crystal & space group & system & theory & remark & result \\
\hline
the reaction H2* → 2 H* on Si-terminated tetragonal WSi2(112) & - & - & rev-vdW-DF2 & not checked against measurements & reaction energy (each species adsorbed separately) -1.08 eV \\
slab model of the tetragonal ZrO$_2$ (101) surface (P42/nmc, free-standing, 6 cation layers) & - & indexed on a 3.6 × 3.6 × 5.2 Å cell, bare, doped with 2 Gd for Zr and 1 O vacancy per 45 Å² cell, dopants in the middle layers & r2SCAN+rVV10 & not checked against measurements; the doped film is only metastable & mean effective coordination number of Gd 7.7; mean bond length of Gd 2.345 Å; mean Bader charge of Gd 2.13 e; shortest distance from Gd to Gd 3.61 Å; shortest distance from Gd to O vacancy 4.04 Å; mean change in the bond vectors far from the dopants 0.12 Å \\
Ni$_5$Al$_3$ & Cmmm & 0.2 at.% excess Ni, with the a axis shorter than b & PBEsol + transition-state theory with r2SCAN vibrations & the same calculation in r2SCAN missed its lab check on diffusion in compounds; a lower path may exist & Arrhenius activation energy at 300 °C of the net-transport (not tracer) diffusivity of Al (along b) 3.38 eV; log10 of the net-transport (not tracer) diffusivity of Al in cm²/s at 100 °C (along b) -46.8; log10 of the net-transport (not tracer) diffusivity of Al in cm²/s at 300 °C (along b) -30.9; log10 of the net-transport (not tracer) diffusivity of Al in cm²/s at 400 °C (along b) -26.5 \\
hydroxylated m-HfO$_2$(001) with 7.6 bridging OH groups per nm² & - & reaction O-H* + Si2Cl6 → O-Si(SiCl3)Cl2* + HCl (first ligand exchange; SiCl3 = trichlorosilyl), 1.06 nm² cell & r2SCAN+rVV10 & other bonds change too & zero-point correction to the reaction energy (from the separated reactants to the separated products) -0.10 eV \\
In-Zn-O in the amorphous phase (In:Zn at. ratio 1:2) & - & Zn atom (neighbours O at 1.96, 2.00, 2.00 and 2.02 Å; H at 1.76 Å; nearest metal Zn at 2.88 Å; 1.76 Å from the defect) at an O vacancy holding two H (charge +1; as two H on metals; the missing O was bonded to 2 In and 2 Zn; nearest metals Zn at 1.9 Å, In at 2.1 Å, In at 2.3 Å, Zn at 3.0 Å and Zn at 3.4 Å) & DFT-r2SCAN & a learned potential made the glass; this form is never the stable one in HSE06 & net s spin on the atom (in its PAW sphere) -0.008 electrons; net p spin on the atom (in its PAW sphere) -0.002 electrons; net d spin on the atom (in its PAW sphere) 0.075 electrons \\
Sn(NMe2)4 adsorbed on α-quartz SiO2(0001) with 9.7 geminal silanols per nm² & - & coverage 0.70 per nm², reacted: SnC8H26N4 (with H2 from the surface, on O) & RPBE-D3//r2SCAN+rVV10 & the same calculation in r2SCAN+rVV10 missed its lab check; other products may be lower & reactive adsorption energy from the gas (negative if exothermic) -1.63 eV \\
gas-phase protolysis Rh(C2H4)2(acac) + HCl → Rh(C2H4)2Cl + Hacac & - & Hacac: acetylacetone (enol), acac: acetylacetonate & PW6B95-D3(BJ)//ωB97X-D3(BJ) & the same calculation in ωB97M-V missed its lab check on transition metals' reaction enthalpies & reaction enthalpy at 298 K 49.5 kJ/mol \\
a stack of α-In2Se3 (fourfold side down), α-In2Se3 (fourfold side down) and α-In2Se3 (fourfold side up) (bottom to top) in AbBcA BaAcB AcBbA stacking & - & sites lettered from the bottom, anions in capitals & rev-vdW-DF2 & not checked against measurements; rough, as the gap is nearly or fully closed & interlayer binding energy (per interface) 17.50 meV/Å²; electrostatic potential step (vacuum above minus below) -644.5 mV; out-of-plane 2D polarization (positive upward) -5.707 pC/m \\
BN & F-43m & Si on the B site (Si$_{B}$), charge +1, no free-carrier scattering, 1e20 defects/cm³ & r2SCAN + T-matrix and Boltzmann transport & this method missed its lab check on dopants that give free carriers & lattice thermal conductivity at 300 K (with only the defect's mass change) 520 W/(m K) \\
clean Ru(0001) & - & ordered monolayer of the thiol C7H8S (R-SH → RS* + ½ H2, R = benzyl), 3.17 molecules per nm², 1 per cell & optB88-vdW on rev-vdW-DF2 geometries & not checked against measurements & reaction energy per molecule (from the uncoated surface and the gas, negative if favourable) -2.65 eV \\
gas-phase ion-pair formation e⁻ + MoOCl(NEt2) → MoOCl⁻ + NEt2⁺ (rearranged) + e⁻ & - & - & ωB97M-V//ωB97X-D3(BJ) & not checked against measurements; a ground state's spin is unsure & thermochemical threshold energy at 0 K 6.90 eV \\
fcc-Cu(111) with post-deposition-annealed H, 7.9 atoms/nm² placed at random & - & mean of 2 samples, 89 Å² surface cell & r2SCAN + Boltzmann transport & this method missed its lab check & diffuseness 1 - p of electron scattering (share of drift momentum lost, 0 if specular) 0.940; added resistivity times thickness per surface of a thick film 10.96 μΩ cm nm \\
Ni$_2$Al$_3$ & P-3m1 & Ni on the Al site (Ni$_{Al}$), the 2d Al site & RPBE + defect scattering theory & not checked against measurements & residual resistivity in the dilute limit (averaged over directions) 19.2 μΩ cm per at.% \\
Al_Hf–V_O complex at the 180° (100) domain wall in orthorhombic Pca2_1 Hf$_{0.5}$Zr$_{0.5}$O$_2$ & - & with the tetragonal pattern kept and the polar layers in register, cations ordered in planes that alternate along c, charge +1, defect at (0, 0, 0) and (0.25, -0.25, -0.25) of the non-polar parent's cell, 3-fold O site, one defect per 51 Å² of wall, wall moving with oxygen staying in its cation tetrahedron & r2SCAN on r2SCAN+rVV10 geometries & not checked against measurements; depends on the cell's width & barrier for the same area of wall without the defect 0.292 eV \\
non-crystalline In–Ga–Zn oxide with [In]:[Ga]:[Zn] = 5:1:6 & - & O atom (bonded to 4 In; 2.32 Å from the defect) at interstitial H (charge +1; as a hydroxyl; nearest metals Zn at 2.3 Å, Zn at 2.5 Å, In at 2.5 Å, In at 2.7 Å and In at 2.9 Å) & LAK on r2SCAN geometries & such values missed their lab check; a learned potential made the glass & quadrupole coupling C_Q of ¹⁷O 1.63 MHz \\
non-crystalline In–Ga–Zn oxide with [In]:[Ga]:[Zn] = 5:1:3 & - & O atom (neighbours Ga at 1.86 Å (which has 4 O), Zn at 1.99 Å (4 O), In at 2.20 Å (6 O), In at 2.22 Å (5 O); 3.96 Å from the defect) at an O vacancy holding one H (charge +1; as H on metal; the missing O was bonded to 3 In and 1 Zn; nearest metals In at 2.0 Å, In at 2.2 Å, Zn at 2.2 Å, In at 2.7 Å and In at 3.5 Å) & DFT-r2SCAN & not checked against measurements; a learned potential made the glass; without the cell's charged background, about 0.2 eV higher per unit of positive charge; with the core hole its sign may differ & initial-state O 1s binding-energy shift (relative to its element's mean in the defect-free film) 0.48 eV; initial-state O 1s binding-energy shift (relative to the same atom without the defect) 0.53 eV \\